With r2SCAN with semicore states, we obtain for an O atom (bonded to 1 In and 2 Ga at 1.83 to 2.21 Å) in melt-quenched amorphous InGaZnO<sub>4</sub> (quench rate 3 K/ps) (defect-free, quenched sample 7) (remark: such values missed their lab check; a learned potential made the glass) a ¹⁷O quadrupole coupling constant (C_Q) of 5.31 MHz.